perovskite gadolinium indate by GGA-PBEsol → lattice parameter a 5.844 Å, cell length b 8.116 Å, unit cell dimension c 5.517 Å
NbPtGe (P21/m), neutral Nb vacancy (next to 5 Ge and 5 Pt), 36-atom cell by HSE → average DOS within approximately ±0.4 eV of the Fermi level 0.369 states/eV per atom
Hf₃Zr₂C₃N₂ (Cm), boron incorporated on the carbon sublattice (B_C) (site 3 of 3), 1 in 9 by SOGGA → substitution energy E_sub 1.08 eV
CuInBrI₃ (P1), cadmium incorporated on the indium sublattice (Cd_In), 1 in 5 by HSE → calculated max. energy gap near E_F 2.458 eV, calculated energy of the lowest unoccupied state relative to the highest occupied state 0.000 eV
Rb₂WClI₂Br₃ (Fmm2) by PET-MAD-S 1.6 (machine-learned potential) (remark: doubtful: the cell and its end members may not have kept one structure) → Rb₂WClBr₅–Rb₂WClI₅ mixing energy (I4mm endmembers as reference) 2.409 meV atom⁻¹
CaPt₄Ge₂ (P4₂/mnm) by MACE-MPA-0 (machine-learned potential) → heat of formation -0.69 eV per atom
Sr₆LiMgIn₄ (C2/m) by r²SCAN → bulk modulus B 26 GPa
Co4NiAl5 (P4/mmm), (110) surface, 6.0 Å film by HSEsol (remark: doubtful: it includes the strain energy of another functional's geometry) → surface energy per unit area 2.51 J/m^2